Calculated properties

Within GGA-PBEsol, a Zn-for-In substitution in w-InN (net charge -1 e) (remark: the host's gap nearly or wholly closes in this functional) is found to have a Zn–N bond-stretching force constant (4 nearest N neighbours) of 3.2 eV/Å².